Simulation summary

crystal, symmetry, functional, remark, ΔH_mix relative to Cs2SnI6 (Fm-3m) and Rb2SnI6 (Fm-3m) [meV atom⁻¹]
CsRbSnI6, F-43m, PBEsol+D3(BJ), doubtful: the cell and its end members may not have kept one structure, 0.272